Simulation summary

[r2SCAN] tetragonal ditungsten nitride (I41/amd, No. 141), free-standing wire, 0.59 nm across and running along [001],, 18 atoms per repeat, as W12N6 (remark: this method missed its lab check on elements' work functions; magnetic here, unlike the bulk, perhaps spuriously; counted from a Fermi level inside its gap): work function Φ = 3.69 eV
[RPBE on rescaled r2SCAN geometries] cubic trimolybdenum silicide (Pm-3n, No. 223), substrate-free layer, 1.12 nm thick, parallel to the (110) plane, 13 atomic layers, both faces Si-terminated (remark: this method missed its lab check on elements' work functions): work function Φ = 4.46 eV
[r2SCAN] trigonal Al3Pt2 (P-3m1, No. 164), substrate-free layer, 1.04 nm thick, parallel to the (0001) plane, 10 atomic layers, both faces Al-terminated and cut 0.97 Å above the next Pt layer (remark: this method missed its lab check on elements' work functions): work function Φ = 4.27 eV
[PBEsol on rescaled r2SCAN geometries] TaN (Fm-3m), free-standing 1.87 nm thick (110) film, 12 atomic layers (remark: this method missed its lab check on elements' work functions): work function Φ = 4.19 eV
[rev-vdW-DF2//r2SCAN+rVV10] initially bare Rh(111), after adsorbing 5.4 I per nm², 0.75 nm² cell (remark: r2SCAN+rVV10 missed its lab check on level shifts; r2SCAN+rVV10's magnetism here may be an artefact): Φ = 4.37 eV, work function change upon surface modification = -1.07 eV
[PBEsol on rescaled r2SCAN geometries] MoSi2 (I4/mmm), free-standing 1.19 nm thick (101) film, 12 atomic layers, both faces Si-terminated and cut 0.99 Å above the next Mo layer, with 7.4 N atoms/nm² adsorbed in an ordered layer on the top face (remark: this method missed its lab check on elements' work functions; partly reconstructed from the ideal cut): average work function of the top and bottom surfaces = 4.95 eV
[r2SCAN+rVV10] initially bare Pd(111), after adsorbing 3.8 F per nm², 0.79 nm² cell (remark: its electronic state is in doubt; r2SCAN+rVV10's magnetism here may be an artefact; this method missed its lab check on level shifts): Φ = 6.19 eV, work function change upon surface modification = 0.93 eV
[r2SCAN+rVV10] clean Al(100) surface after uptake of 0.8 N atoms/nm², 1.27 nm² cell (remark: a rebuilt layer, which a real surface needn't reach; this method missed its lab check on level shifts): Φ = 4.40 eV, work function change upon surface modification = -0.02 eV
[PBEsol on rescaled r2SCAN geometries] Cu (Fm-3m), free-standing 3.1 nm thick (111) film, 15 atomic layers, with 9 O atoms/nm² adsorbed in an ordered layer on the top face (remark: this method missed its lab check on elements' work functions): average work function of the top and bottom surfaces = 5.74 eV
[PBEsol on rescaled r2SCAN geometries] tetragonal titanium aluminide (P4/mmm, No. 123), substrate-free layer, 2.95 nm thick, parallel to the (110) plane, indices of the four-atom cell, 21 atomic layers, both faces Al-terminated (remark: this method missed its lab check on elements' work functions): work function Φ = 4.18 eV
[r2SCAN] Nb3Al (Pm-3n), free-standing 0.2 nm thick (100) film, 1 atomic layer, both faces Al/Nb-terminated (remark: this method missed its lab check on elements' work functions; magnetic here, unlike the bulk, perhaps spuriously): work function Φ = 3.95 eV
[r2SCAN] cubic tungsten (Im-3m, No. 229), substrate-free layer, 4.94 nm thick, parallel to the (110) plane, 22 atomic layers (remark: this method missed its lab check on elements' work functions): work function Φ = 4.86 eV
[r2SCAN] CuAl2 (I4/mcm), free-standing 3.11 nm thick (110) film, 29 atomic layers, both faces Al-terminated and cut 1.35 Å above the next Al layer, with 4.9 N atoms/nm² adsorbed in an ordered layer on the top face (remark: this method missed its lab check on elements' work functions): average work function of the top and bottom surfaces = 4.55 eV
[r2SCAN] trigonal Al3Cu2 (P-3m1, No. 164), substrate-free layer, 0.61 nm thick, parallel to the (11-20) plane, 3 atomic layers (remark: this method missed its lab check on elements' work functions): work function Φ = 4.64 eV
[r2SCAN] hexagonal molybdenum phosphide (P-6m2, No. 187), free-standing wire, 1.66 nm across and running along [10-10],, 84 atoms per repeat, as Mo42P42 (remark: this method missed its lab check on elements' work functions; magnetic here, unlike the bulk, perhaps spuriously): work function Φ = 4.37 eV